Calculated properties

r²SCAN+D3(BJ) predicts that a freestanding sheet of Hf₃Pt₂Se₁₀ in C2/m (1L) has a cleaving energy of 0.34 J/m2.
HSE06 gives CaCs₂SSe₃Zn₂ in Cm a Hill shear modulus of 16.01 GPa, an E_VRH of 39.76 GPa, an excess enthalpy over a mechanical mixture of C2/m Cs₂CaZn₂S₄ and C2/m Cs₂CaZn₂Se₄ of 8.399 meV per atom, a polycrystalline Poisson's ratio ν (Hill average) of 0.242, a polycrystalline P-wave velocity of 3.262 km s⁻¹ and a transverse sound velocity v_t of the polycrystalline aggregate of 1.904 km s⁻¹.
optPBE-vdW predicts that the Au(Cu) defect in CuH₂Ti₂ in I4/mmm (1 of 5 replaced) has a ΔE_sub of -0.48 eV.
LDA predicts that the Mn(Cu) defect (site 1 of 2) in copper thiophosphate (Cu₃PS₄) in Pmn2₁ (1 of 12 replaced) (remark: doubtful: it includes the strain energy of another functional's geometry) has a ΔE_sub of 1.14 eV.
HSE06 predicts that Ge₂Hf₂Ru₃SiZr in Amm2 (remark: doubtful: the cell and its end members may not have kept one structure) has an excess enthalpy over a mechanical mixture of P6̄2m Hf₃Ru₃Ge₂Si and P6̄2m Zr₃Ru₃Ge₂Si of -0.186 meV per atom.
PBEsol predicts that the (100) surface plane of NiRh in I4₁/amd (d_slab = 5.4 Å) has a mean density of states in a window of roughly ±0.2 eV centred on E_F of 1.849 states/eV per atom, a spin polarization P close to the Fermi level of 4.15 % and a maximum site-projected spin moment of 0.574 μ_B.
r²SCAN+rVV10+SOC predicts that Pt₄Sc₅Sn in P4/mmm has a mean density of states in a window of roughly ±0.2 eV centred on E_F of 0.537 states/eV per atom.
HSE06 gives stannite CuZn2InS4 in I-42m a computed band gap of 2.05 eV.
vdW-DF predicts that the (101) surface plane of Cu₂Hf₂Pd in P4/mbm (d_slab = 12.3 Å) (remark: doubtful: it includes the strain energy of another functional's geometry) has a surface energy σ of 1.78 J/m2.
PBEsol gives AlGaHgSe₂Te₂ in P1 a polycrystalline P-wave velocity of 3.092 km s⁻¹, a transverse sound velocity v_t of the polycrystalline aggregate of 1.747 km s⁻¹ and a Θ_D (elastic) of 189.3 K.
PBEsol predicts that the Li(Zn) defect (next to 1 Ge and 4 Zn) in Ge₃Sr₂Zn₅ in Cmm2 (1 of 15 replaced) has a ΔE_sub of 0.31 eV.
r²SCAN+rVV10 gives the (100) surface plane of MgNiO₃ in Pnma (d_slab = 5.1 Å) an EA of 5.81 eV.